DFT results

Crystal, Space group, Method, Volume per atom [Å³/atom]
Hf2Os6B, Fm-3m, r²SCAN, 15